a (110) superlattice of perovskite BaTiO3 and BaSnO3, 3 and 1 cation planes in turn, stress-free, space group Pmm2, pseudocubic axes a ≤ b, single domain at 0 K and fixed strain; DFT-LDA (remark: the same calculation in r2SCAN+rVV10 missed its lab check; the cell is polar, so this may be a frozen ferroelectric's response); smallest principal value of the zero-frequency dielectric tensor: 27.4; principal static dielectric constant ε_2 (ε_1 ≤ ε_2 ≤ ε_3): 61.3; static relative permittivity ε_r (maximum principal value): 112
amorphous 1:1:4 indium-gallium-zinc oxide, Ga atom (bonded to 5 O; 3.82 Å from the defect) at an O vacancy with one H 3.4 Å away (charge -1; as H on metal; the missing O was bonded to 1 Ga and 2 Zn; the metals nearest to the vacant site are Zn at 1.6 Å, Zn at 1.7 Å, Zn at 2.1 Å, Zn at 2.2 Å and Zn at 3.3 Å); r²SCAN (remark: such values missed their lab check; a learned potential made the glass; it may ionize in a larger cell; metals trap two of the electrons, and in HSE06 such forms are almost never as stable as charge +1; includes a lasting rearrangement of the glass); NQCC C_Q for Ga-71: 11.3 MHz; asymmetry parameter η of the electric field gradient tensor: 0.52
H2O2 adsorbed on Ir(111) precovered with 3.1 acac per nm², 1.61 nm² cell, acac: acetylacetonate; rev-vdW-DF2 (remark: the layer has a lower arrangement that the search missed; the search may have missed a lower arrangement of the layer); adsorbate net charge from Bader charge analysis: -0.04 e; change in work function due to adsorption: 0.31 eV; top harmonic vibrational frequency of the adsorbed species: 3562 cm-1
ordered Hf₀.₅Zr₀.₅O₂ (Pc, no. 7), F_O–Al_Zr complex, polar orthorhombic phase, Hf and Zr in alternate (001) planes, charge -1, spin 1/2, on the O site with 1 Hf and 2 Zr at a mean 2.11 Å, about C1 symmetry, nucleus: Al with 5 O at 1.90 to 1.98 Å and 1 F at 1.93 Å, part of the defect, 3.95 Å from the atom with the most spin; HSE (remark: the isotropic part lacks core polarization); principal ²⁷Al hyperfine coupling of smallest magnitude: -0.13 MHz; ²⁷Al principal hyperfine constant A_ii (middle in magnitude): -0.46 MHz; largest-magnitude principal value of the ²⁷Al hyperfine tensor: -1.08 MHz
gaseous InH3(NCMe), name: (acetonitrile)trihydridoindium; binary-encounter-Bethe (BEB) theory on G0W0 levels//ωB97X-D3(BJ) (remark: not checked against measurements); k_ion (Maxwellian electrons, k_BT = 2 eV): 4.4e-16 m³/s; k_ion (Maxwellian electrons, k_BT = 3 eV): 3.2e-15 m³/s; k_ion (Maxwellian electrons, k_BT = 5 eV): 1.8e-14 m³/s; k_ion (Maxwellian electrons, k_BT = 10 eV): 8.8e-14 m³/s
diamond(100)-(2×1), with one H on each dimer atom, etch step H(g) → H (on its neighbour C), with the surface's C-C parted (the first reaction of H• near the C-C back bond of (*C)2(*CH)CH), 1.01 nm² cell; transition-state theory on rev-vdW-DF2//r2SCAN+rVV10 (remark: r2SCAN+rVV10 missed its lab check on barriers; another bond may react more easily; semilocal DFT tends to lower or remove radicals' barriers); base-10 logarithm of the forward rate per unoccupied site in s⁻¹, from the gas at 1 Torr, 25 °C: -18.5; base-10 logarithm of the forward rate per unoccupied site in s⁻¹, from the gas at 1 Torr, 250 °C: -8.6; base-10 logarithm of the forward rate per unoccupied site in s⁻¹, from the gas at 1 Torr, 600 °C: -3.3
amorphous 5:1:6 indium-gallium-zinc oxide, O atom (neighbours Zn at 1.90 Å (which has 4 O), In at 2.13 Å (6 O), In at 2.17 Å (6 O), In at 2.40 Å (6 O)), undefected host, quenched structure no. 7; r²SCAN (remark: not checked against measurements; a learned potential made the glass); initial-state ΔBE(O 1s) vs. the O mean in the defect-free film: -0.25 eV
amorphous In-Zn-O with In:Zn = 1:2, O atom (bonded to 1 In and 3 Zn; 2.79 Å from the defect) at an O vacancy (charge +2; the missing O was bonded to 1 In and 3 Zn; nearest metals Zn at 1.6 Å, Zn at 2.2 Å, Zn at 2.2 Å, In at 3.2 Å and In at 3.3 Å); LAK on r2SCAN geometries (remark: such values missed their lab check; a learned potential made the glass; includes a lasting rearrangement of the glass); C_Q(¹⁷O): -2.27 MHz